compound & space group & theory & low-frequency dielectric constant \\
\hline
C$_6$H$_{12}$K$_2$MnN$_8$O$_{16}$ & P$\bar{1}$, No. 2 & r2SCAN+U+rVV10 and HSE06 & 5.2 \\
chalcopyrite BeSiN$_2$ & I$\bar{4}$2d, No. 122 & r2SCAN & 8.3 \\